First-principles data

At the hybrid DFT (HSE06) level, an O vacancy with added 2 H near the interface of amorphous SiO2 on amorphous InGaZnO4 (model 2) (1.3 Å into the amorphous InGaZnO4 from interface 2) (remark: one site in one model; one charge is only metastable; the passivant doesn't stay bonded at the defect; this method missed its lab check) shows a transition level above valence band of amorphous InGaZnO4 (+2/+1) of 4.70 eV.
At the DFT (r2SCAN) level, an O vacancy with added H near the interface of amorphous Al2O3 on amorphous InGaZnO4 (2.0 Å into the amorphous Al2O3 from interface 2) (remark: one site in one model; a metastable level in HSE06; the passivant doesn't stay bonded at the defect; includes a wider rearrangement of the stack; the same calculation in HSE06 missed its lab check) shows a transition level above valence band of amorphous InGaZnO4 (+2/+1) of 0.91 eV.